Computed values

We ran r2SCAN molecular dynamics on the recoil ejection of SiCl from the surface of dimerized Si₀.₅Ge₀.₅(100) (2×1) with one Cl adsorbed on every dimer atom (kick 25° from the outward normal at a random open azimuth to the group SiCl as a whole, which has 3 Si-Ge bonds to the surface and whose Si lies 2.03 Å below the highest atom, 1.22 nm² cell at 0 K, one trajectory after a recoil of 7.851 eV) and found that its attractive force drawing SiCl back to the surface after 135.42 fs is 0.50 eV/Å, its attractive force drawing SiCl back to the surface after 165.8 fs is 0.37 eV/Å, its attractive force drawing SiCl back to the surface after 200.35 fs is 0.19 eV/Å and its attractive force drawing SiCl back to the surface after 235.75 fs is 0.11 eV/Å.